First-principles data

We ran r2SCAN+rVV10 on a freestanding HfO$_2$ membrane with (001) faces and 6 cation layers, derived from the polar oIII polymorph (Pca2_1) (polar axis c, 1×2 cell, with 1 × (F⁻ added on the positive face and O replaced by F on the negative face) per 52 Å² cell) (remark: not checked against measurements; the k-mesh can miss a band edge) and found that its χ (bulk CBM, P⁻ surface) is 2.96 eV.